{"compound": "glassy Hf0.5Ti0.32La0.18O1.91", "method": "r2SCAN with HSE06's shift", "remark": "a learned potential made the glass", "calculated Tauc optical gap [eV]": 4.405, "refractive index (633 nm)": 2.164}
{"compound": "glassy AlHfOxNy (Al:Hf = 56:44, O:N = 55:45)", "method": "r2SCAN with HSE06's shift", "remark": "a learned potential made the glass", "calculated Tauc optical gap [eV]": 3.842, "refractive index (633 nm)": 2.159}
{"compound": "amorphous Ge22Te70Se8", "method": "r2SCAN with HSE06's shift", "remark": "a learned potential made the glass; this method failed a lab check: Tauc gap, between like materials", "calculated Tauc optical gap [eV]": 0.676}
{"compound": "glassy SiAlOxNy (Si:Al = 87:13, O:N = 78:22)", "method": "r2SCAN with HSE06's shift", "remark": "a learned potential made the glass", "calculated Tauc optical gap [eV]": 5.637, "refractive index (633 nm)": 1.625}
{"compound": "glassy Ta0.7Ti0.3O2.35", "method": "r2SCAN with HSE06's shift", "remark": "a learned potential made the glass", "calculated Tauc optical gap [eV]": 4.287, "refractive index (633 nm)": 2.205}
{"compound": "amorphous B40Si33Ba27 oxynitride with 6% N", "method": "r2SCAN with HSE06's shift", "remark": "a learned potential made the glass", "calculated Tauc optical gap [eV]": 5.780, "refractive index (633 nm)": 1.627}
{"compound": "amorphous Si75Ca25 oxynitride with 32% N", "method": "r2SCAN with HSE06's shift", "remark": "a learned potential made the glass", "calculated Tauc optical gap [eV]": 5.479, "refractive index (633 nm)": 1.725}
{"compound": "glassy Hf0.77Ti0.12Si0.11O2", "method": "r2SCAN with HSE06's shift", "remark": "a learned potential made the glass", "calculated Tauc optical gap [eV]": 4.463, "refractive index (633 nm)": 2.057}
{"compound": "glassy Si0.58Li0.22B0.2O1.57", "method": "r2SCAN with HSE06's shift", "remark": "a learned potential made the glass", "calculated Tauc optical gap [eV]": 7.236, "refractive index (633 nm)": 1.491}
{"compound": "glassy Al0.59Na0.3Ti0.11O1.255", "method": "r2SCAN with HSE06's shift", "remark": "a learned potential made the glass", "calculated Tauc optical gap [eV]": 4.630, "refractive index (633 nm)": 1.661}
{"compound": "glassy Si–As–Se (40 at.% Si, 20 at.% As and 40 at.% Se)", "method": "r2SCAN with HSE06's shift", "remark": "a learned potential made the glass; this method failed a lab check: Tauc gap, between like materials", "calculated Tauc optical gap [eV]": 1.889}
{"compound": "amorphous Al49Ta30Hf21 oxide", "method": "r2SCAN with HSE06's shift", "remark": "a learned potential made the glass", "calculated Tauc optical gap [eV]": 4.934, "refractive index (633 nm)": 1.917}
{"compound": "amorphous Ta74Hf26 oxide", "method": "r2SCAN with HSE06's shift", "remark": "a learned potential made the glass", "calculated Tauc optical gap [eV]": 4.649, "refractive index (633 nm)": 2.113}
{"compound": "amorphous As23Ge21Te56", "method": "r2SCAN with HSE06's shift", "remark": "a learned potential made the glass; this method failed a lab check: Tauc gap, between like materials", "calculated Tauc optical gap [eV]": 0.549}
{"compound": "amorphous Hf31Ti28Al23Y18 oxide", "method": "r2SCAN with HSE06's shift", "remark": "a learned potential made the glass", "calculated Tauc optical gap [eV]": 4.463, "refractive index (633 nm)": 2.060}
{"compound": "glassy AlSiOxNy (Al:Si = 70:30, O:N = 83:17)", "method": "r2SCAN with HSE06's shift", "remark": "a learned potential made the glass", "calculated Tauc optical gap [eV]": 5.375, "refractive index (633 nm)": 1.712}
{"compound": "glassy Ge0.4Sb0.09Te0.51", "method": "r2SCAN with HSE06's shift", "remark": "a learned potential made the glass; this method failed a lab check: Tauc gap, between like materials", "calculated Tauc optical gap [eV]": 0.500}
{"compound": "glassy Al0.69Zr0.17Mg0.14O1.515", "method": "r2SCAN with HSE06's shift", "remark": "a learned potential made the glass", "calculated Tauc optical gap [eV]": 5.715, "refractive index (633 nm)": 1.780}
{"compound": "amorphous Si41B23Ca19Al17 oxide", "method": "r2SCAN with HSE06's shift", "remark": "a learned potential made the glass", "calculated Tauc optical gap [eV]": 6.802, "refractive index (633 nm)": 1.541}
{"compound": "glassy Si0.63Ti0.25B0.12O1.94", "method": "r2SCAN with HSE06's shift", "remark": "a learned potential made the glass", "calculated Tauc optical gap [eV]": 5.083, "refractive index (633 nm)": 1.601}
{"compound": "glassy Sb0.45Se0.55", "method": "r2SCAN with HSE06's shift", "remark": "a learned potential made the glass; this method failed a lab check: Tauc gap, between like materials", "calculated Tauc optical gap [eV]": 1.121}
{"compound": "amorphous Hf51Y28Al21 oxynitride with 47% N", "method": "r2SCAN with HSE06's shift", "remark": "a learned potential made the glass", "calculated Tauc optical gap [eV]": 3.466, "refractive index (633 nm)": 2.300}
{"compound": "glassy Sn0.66Hf0.18In0.16O1.92", "method": "r2SCAN with HSE06's shift", "remark": "a learned potential made the glass", "calculated Tauc optical gap [eV]": 2.701, "refractive index (633 nm)": 2.069}
{"compound": "amorphous Ge36As22Te42", "method": "r2SCAN with HSE06's shift", "remark": "a learned potential made the glass; this method failed a lab check: Tauc gap, between like materials", "calculated Tauc optical gap [eV]": 0.503}
{"compound": "glassy Ta0.75Ba0.13Ge0.12O2.245", "method": "r2SCAN with HSE06's shift", "remark": "a learned potential made the glass", "calculated Tauc optical gap [eV]": 4.734, "refractive index (633 nm)": 1.999}
{"compound": "glassy Sn0.73W0.14Zn0.13O2.01", "method": "r2SCAN with HSE06's shift", "remark": "a learned potential made the glass", "calculated Tauc optical gap [eV]": 3.075, "refractive index (633 nm)": 2.048}
{"compound": "glassy As0.27Se0.43S0.3", "method": "r2SCAN with HSE06's shift", "remark": "a learned potential made the glass; this method failed a lab check: Tauc gap, between like materials", "calculated Tauc optical gap [eV]": 1.703}
{"compound": "glassy Ge0.11Sb0.3Se0.59", "method": "r2SCAN with HSE06's shift", "remark": "a learned potential made the glass; this method failed a lab check: Tauc gap, between like materials", "calculated Tauc optical gap [eV]": 1.364}
{"compound": "glassy Al0.38La0.38Zr0.24O1.62", "method": "r2SCAN with HSE06's shift", "remark": "a learned potential made the glass", "calculated Tauc optical gap [eV]": 5.483, "refractive index (633 nm)": 1.961}
{"compound": "glassy Si0.83Ca0.17O1.83", "method": "r2SCAN with HSE06's shift", "remark": "a learned potential made the glass", "calculated Tauc optical gap [eV]": 6.846, "refractive index (633 nm)": 1.521}
{"compound": "amorphous Hf58Lu34Al8 oxide", "method": "r2SCAN with HSE06's shift", "remark": "a learned potential made the glass", "calculated Tauc optical gap [eV]": 5.514, "refractive index (633 nm)": 2.027}
{"compound": "glassy Ge0.14Sb0.53Se0.33", "method": "r2SCAN with HSE06's shift", "remark": "a learned potential made the glass; this method failed a lab check: Tauc gap, between like materials", "calculated Tauc optical gap [eV]": 0.531}